First-principles data

[transition-state theory on ωB97M-V//r2SCAN+rVV10] amorphous HfO2 with 6.7 OH per nm², reaction [C2H5S2]* + HfCl4 → Cl* + [C2H5S2]HfCl3 at a full inhibitor layer of 1,2-ethanedithiol (bound by ethanedithiol + OH* → C2H5S2* + H2O; 3.3 per nm²), 1.19 nm² cell, gas at 10 Pa (remark: not checked against measurements; one patch of a glass that a learned potential made; the separated products may be too high; with estimated vibrations): −kB d ln k_des/d(1/T) of the gaseous product at 250 °C = 1.46 eV, log10 k in s⁻¹ for the product desorption step at 250 °C = 6.1
[transition-state theory on rev-vdW-DF2//r2SCAN+rVV10] amorphous SiO2 with 4.1 OH per nm², reaction C7H5O2* + H* → PhCOOH at a full inhibitor layer of benzoic acid (bound by PhCOOH + OH* → C7H5O2* + H2O; 3.4 per nm²), 1.45 nm² cell (remark: r2SCAN+rVV10 missed its lab check on layers' densities and losses; one patch of a glass that a learned potential made; the slab has a lower form; with estimated vibrations): −kB d ln k_des/d(1/T) of the gaseous product at 250 °C = 0.69 eV, log10 k in s⁻¹ for the product desorption step at 250 °C = 10.7
[transition-state theory on optB88-vdW//r2SCAN+rVV10] bare Ru(0001), reaction CoCp2 → C10H9Co* + H* (by C-H scission; CoCp2 = bis(cyclopentadienyl)cobalt) at a full inhibitor layer of butanethiol (bound by BuSH → C4H9S* + ½ H2; 5.7 per nm²), less one molecule per cell,, 1.57 nm² cell, gas at 10 Pa (remark: not checked against measurements; the inhibitors move aside, over an unknown barrier; with estimated vibrations): Arrhenius activation energy of the reaction from the adsorbed state at 250 °C = 0.87 eV, log10(k/s⁻¹) from the adsorbed state at 250 °C = 3.4, base-10 logarithm of the reverse rate coefficient in s⁻¹ at 250 °C = 6.7, log10 of the probability of reaction per gas-surface collision at 250 °C = -7.8
[optB88-vdW//r2SCAN+rVV10] native cobalt oxide, modelled as wurtzite CoO(0001) with 5.7 bridging OH/nm², reaction O-H* + RuCpEt(CO)2 → O-RuEt(CO)2* + CpH (RuCpEt(CO)2 = dicarbonyl(cyclopentadienyl)(ethyl)ruthenium), 1.40 nm² cell (remark: r2SCAN+rVV10 missed its lab check on barriers; this method nearly closes the oxide's gap): energy barrier with respect to the adsorbed state = 0.97 eV, ETS relative to the separated reactants = 0.17 eV
[transition-state theory on optB88-vdW//r2SCAN+rVV10] clean W(110), tetrakis(dimethylamido)hafnium adsorbed on a full inhibitor layer of phenol (bound by phenol → C6H5O* + ½ H2; 2.7 per nm²), less one molecule per cell,, 1.48 nm² cell (remark: not checked against measurements; its electronic state is in doubt; with estimated vibrations): activation energy of non-dissociative desorption at 250 °C (Arrhenius) = 1.03 eV, log10(k_des/s⁻¹) for molecular desorption at 150 °C = 6.8, log10(k_des/s⁻¹) for molecular desorption at 250 °C = 9.2, log10(k_des/s⁻¹) for molecular desorption at 350 °C = 10.7
[rev-vdW-DF2//r2SCAN+rVV10] pristine TiN(100), reaction [C2H6N]* + Mo(cht)(CO)3 → [C2H6N]Mo(cht)(CO)2* + CO (Mo(cht)(CO)3 = tricarbonyl(cycloheptatriene)molybdenum) at a full inhibitor layer of bis(dimethylamino)dimethylsilane (bound by SiMe2(NMe2)2 → SiC4H12N* + C2H6N*; 1.1 per nm²), less one molecule per cell,, 1.78 nm² cell (remark: not checked against measurements; a spectator ligand has slipped on or left its metal; an unconfirmed saddle; other bonds change too): ETS relative to the separated reactants = 1.03 eV, energy barrier with respect to the adsorbed state = 2.63 eV
[transition-state theory on r2SCAN+rVV10] clean Cu(111), reaction [C4H9S]* + Co(CO)3(NO) → [C4H9S]Co(CO)2(NO)* + CO at a full inhibitor layer of butanethiol (bound by BuSH → C4H9S* + ½ H2; 6.1 per nm²), 1.48 nm² cell, gas at 10 Pa (remark: not checked against measurements; from a constrained structure, not a true saddle; the final products' energy is unknown; with estimated vibrations): log10(net TOF / s⁻¹) at 150 °C, without competing reactions = -38.8, log10(net TOF / s⁻¹) at 250 °C, without competing reactions = -31.4, log10(net TOF / s⁻¹) at 350 °C, without competing reactions = -26.4
[transition-state theory on optB88-vdW//r2SCAN+rVV10] Si(110), with one H on each top Si atom, reaction Si-H* + Ge2H6 → Si-GeH3* + GeH4, 1.25 nm² cell, gas at 10 Pa (remark: r2SCAN+rVV10 missed its lab check on sticking probabilities; a lower path may exist; with estimated vibrations): Arrhenius activation energy of the reaction from the adsorbed state at 250 °C = 2.25 eV, log10(k/s⁻¹) from the adsorbed state at 250 °C = -9.5, log10 of the probability of reaction per gas-surface collision at 250 °C = -22.5
[HSE06-D3(BJ)//r2SCAN+rVV10] amorphous Al2O3 with 7.2 OH per nm², carrying the product of O-H* + Ru(acac)2(CO)2 → O-Ru(acac)(CO)2* + Hacac, H2 adsorbed, 2.22 nm² cell (remark: not checked against measurements; one patch of a glass that a learned potential made; the slab has a lower form): molecular adsorption energy (negative if bound) = -0.71 eV